DFT results

At the r2SCAN+rVV10 level, P42/mnm MoO2(001) on Cmcm TiSi2(010) shows a work of separation per unit area of 3.61 J/m2, a shortest film–substrate distance of 1.89 angstrom and a contact potential of 0.531 eV.

According to r2SCAN+rVV10, the Ta(110)/baddeleyite-type ZrO<sub>2</sub>(111) interface has an interfacial spacing d of 1.29 angstrom.

At the r2SCAN+rVV10 level, cubic InSb(110) on cubic Mg<sub>2</sub>Sn(110) shows a work of separation per unit area of 1.18 J/m2, a shortest film–substrate distance of 2.87 angstrom and an interface dipole barrier of 0.263 eV.

According to HSE06 with r2SCAN's spin-orbit shift, the BiOCl/WSeTe vdW heterojunction (remark: unreliable, as it has next to no gap) has a calculated energy gap of WSeTe of 1.49 eV and a calculated energy gap of BiOCl of 3.51 eV.

According to r2SCAN+rVV10, hexagonal Co(0001) on trigonal B<sub>2</sub>O<sub>3</sub>(01-11) has a shortest film–substrate distance of 1.99 angstrom and an interface dipole barrier of 0.471 eV.

At the r2SCAN+rVV10 level, cubic CsBr(110) on trigonal HfS<sub>2</sub>(0001) shows a work of separation per unit area of 0.230 J/m2, a shortest film–substrate distance of 3.40 angstrom and an interface dipole barrier of -0.275 eV.

At the r2SCAN+rVV10 with HSE06 band edges level, orthorhombic perovskite BaTiO<sub>3</sub>(100) on cubic CaS(100), fit 2 shows a valence band offset ΔE<sub>v</sub> (positive if lower in CaS) of -1.70 eV and a conduction band offset ΔE<sub>c</sub> (positive if lower in CaS) of -1.58 eV.

According to DFT-r2SCAN, LuNiSn (space group Pnma, No. 62) has a density of 10.16 g/cm^3, a decomposition energy (negative if stable) of -47 meV/atom, a crystal binding energy relative to isolated atoms of 4.74 eV/atom and a Fermi-level density of states of 0.45 per eV per atom.

At the r2SCAN with HSE06 band edges level, a film of Pb<sub>3</sub>Pt on amorphous SiO<sub>2</sub> (remark: a learned potential made the glass; doubtful) shows a p-type Schottky barrier height of 5.43 eV.

At the r2SCAN+rVV10 level, hexagonal MgB<sub>2</sub>(0001) on cubic ZrO<sub>2</sub>(111) (remark: this method failed a lab check: work of separation) shows a work of separation per unit area of 1.25 J/m2.

At the r2SCAN+rVV10 level, Bi(0001) on Ta2C(01−11) (anti-CdI2 structure) shows an interface separation energy of 1.33 J/m2, a work of adhesion (capped at twice the metal surface energy) of 0.622 J/m2, a θ<sub>c</sub> of 0 degrees and an interfacial spacing d of 2.40 angstrom.

At the r2SCAN+rVV10 with HSE06 band edges level, cubic AlAs(110) with a hexagonal Ru(0001) overlayer, fit 3 (remark: this method failed a lab check: a barrier's change between two metals on one substrate) shows an n-type Schottky barrier height of 0.464 eV and a p-type Schottky barrier height of 1.52 eV.

According to r2SCAN+rVV10, C2/c Ba2ZnO3(001) on Pm-3m BaSnO3(100) has a work of separation per unit area of 2.44 J/m2, a shortest film–substrate distance of 2.01 angstrom and an interface dipole barrier of -1.21 eV.

According to DFT-r2SCAN, CaGe on Si(001) has an interface energy of 0.211 J/m2.

According to DFT-r2SCAN, PdGe on InAlP2(001) has an interface energy of 0.695 J/m2.

At the r2SCAN+rVV10 with HSE06 band edges level, β-ThCl<sub>4</sub>(001) with a cubic ScAs(100) overlayer, fit 2 (remark: this method failed a lab check: a barrier's change between two metals on one substrate) shows an n-type Schottky barrier height of 1.14 eV and a p-type Schottky barrier height of 3.94 eV.

At the r2SCAN+rVV10 with HSE06 band edges level, Cmc21 Cs2Se3(110) on Fd-3m Ge(111) shows a valence band offset ΔE<sub>v</sub> (positive if lower in Ge) of -1.24 eV and a conduction band offset ΔE<sub>c</sub> (positive if lower in Ge) of -0.278 eV.

According to r2SCAN with HSE06 band edges, a film of LaNi on amorphous Al<sub>2</sub>O<sub>3</sub> (remark: a learned potential made the glass; doubtful) has a p-type Schottky barrier height of 5.02 eV.

According to r2SCAN+rVV10 with HSE06 band edges, orthorhombic SiSe<sub>2</sub>(010) on hexagonal MoTe<sub>2</sub>(0001), fit 2 has a valence band offset ΔE<sub>v</sub> (positive if lower in MoTe<sub>2</sub>) of -1.24 eV and a conduction band offset ΔE<sub>c</sub> (positive if lower in MoTe<sub>2</sub>) of 0.210 eV.

At the a dielectric-dependent hybrid + SOC level, β-Al1.25Ga0.75O3/β-Al0.25Ga1.75O3 on β-Al0.25Ga1.75O3(010) shows a conduction band offset ΔE<sub>c</sub> (positive if lower in β-Al<sub>1.25</sub>Ga<sub>0.75</sub>O<sub>3</sub>) of -1.04 eV, a calculated energy gap of β-Al<sub>1.25</sub>Ga<sub>0.75</sub>O<sub>3</sub> of 6.45 eV and a calculated energy gap of β-Al<sub>0.25</sub>Ga<sub>1.75</sub>O<sub>3</sub> of 5.31 eV.

According to r2SCAN+rVV10, Ni(001) on LiF(001) (rock salt structure) (remark: this method failed a lab check: a work of adhesion's change between two substrates) has an interface separation energy of 0.420 J/m2, a work of adhesion (capped at twice the metal surface energy) of 0.419 J/m2 and a θ<sub>c</sub> of 149 degrees.

According to r2SCAN+rVV10, Fm-3m TiN(100) on C2/m Zn2V2O7(021) has a shortest film–substrate distance of 1.88 angstrom and an interface dipole barrier of -2.72 eV.

According to r2SCAN+rVV10, MoTe2 on ZrSSe (remark: unreliable, as it has next to no gap) has an interlayer adhesion energy of 15.9 meV/Å^2, a vdW gap width of 3.63 angstrom and an interfacial dipole step ΔV of -0.207 eV.

At the r2SCAN+rVV10 level, P4/nmm NdSF(001) on R-3m RbLaSe2(10-11) shows a work of separation per unit area of 0.289 J/m2, a shortest film–substrate distance of 3.08 angstrom and an interface dipole barrier of 1.38 eV.